Crystal	Theory	Remark	on-terrace surface-diffusion hopping rate per path at 25 °C [s⁻¹]	on-terrace surface-diffusion hopping rate per path at 100 °C [s⁻¹]	on-terrace surface-diffusion hopping rate per path at 250 °C [s⁻¹]	on-terrace surface-diffusion hopping rate per path at 400 °C [s⁻¹]
isolated Co adatom at the A step of stepped Mg(0001) (square microfacet)	transition-state theory on RPBE with r2SCAN+rVV10's prefactor	the same calculation in r2SCAN+rVV10 missed its lab check on barriers; the adatom is metastable, as it's lower once it enters or rearranges the surface; only a scale, as the barrier is under 3 kT	1e+11	1.8e+11	3.5e+11	5e+11